Simulation summary

Cu(111) (clean surface), HfCl4 adsorbed, lateral cell area: 0.88 nm² by rev-vdW-DF2//r²SCAN+rVV10 (remark: this method missed its lab check on desorption) => molecular adsorption energy (negative if bound) -0.72 eV
bare Mo(110), bis(ethylbenzene)molybdenum adsorbed on a full inhibitor layer of 3-hexyne (bound by hexyne → C6H9* + ½ H2; 3.3 per nm²), 1.54 nm² cell by optB88-vdW//r²SCAN+rVV10 (remark: not checked against measurements; a structure isn't fully relaxed) => molecular adsorption energy (negative if bound) -1.02 eV
non-crystalline SiO$_2$ with 4.1 surface OH groups per square nanometer, NH3 adsorbed on a full inhibitor layer of bis(dimethylamino)dimethylsilane (bound by SiMe2(NMe2)2 + H* → SiC4H12N* + C2H7N; 2.1 per nm²), lateral cell area: 1.45 nm² by ωB97M-V//r²SCAN+rVV10 (remark: r2SCAN+rVV10 missed its lab check on layers' densities and losses; one patch of a glass that a learned potential made; the slab has a lower form) => molecular adsorption energy (negative if bound) -0.31 eV
Ru(0001) (clean surface), tricarbonyl(2,3-dimethylbutadiene)ruthenium adsorbed on a full inhibitor layer of butanethiol (bound by BuSH → C4H9S* + ½ H2; 5.7 per nm²), lateral cell area: 1.57 nm² by rev-vdW-DF2//r²SCAN+rVV10 (remark: not checked against measurements) => molecular adsorption energy (negative if bound) -0.39 eV
W(110) (clean surface), chlorotrimethylsilane adsorbed, lateral cell area: 1.13 nm² by r²SCAN+rVV10 => molecular adsorption energy (negative if bound) -0.80 eV
bare TiN(100) slab, bis(ethylcyclopentadienyl)ruthenium adsorbed on a full inhibitor layer of aniline (bound by aniline → C6H6N* + ½ H2; 4.5 per nm²), lateral cell area: 1.78 nm² by optB88-vdW//r²SCAN+rVV10 (remark: not checked against measurements) => molecular adsorption energy (negative if bound) -0.71 eV
β-phase Si$_3$N$_4$(0001) covered by 6.0 OH and 6.0 NH per nm², ethanol adsorbed, lateral cell area: 1.50 nm² by rev-vdW-DF2//r²SCAN+rVV10 (remark: not checked against measurements; the slab has a lower form) => molecular adsorption energy (negative if bound) -0.73 eV
non-crystalline Al$_2$O$_3$ with 7.2 surface OH groups per square nanometer, HfCl4 adsorbed on a full inhibitor layer of butylphosphonic acid (bound by BuPO3H2 + OH* → PC4H10O3* + H2O; 5.4 per nm²), lateral cell area: 1.11 nm² by r²SCAN+rVV10 (remark: not checked against measurements; one patch of a glass that a learned potential made; the reference layer relaxed to a lower form; the slab has a lower form) => molecular adsorption energy (negative if bound) -0.41 eV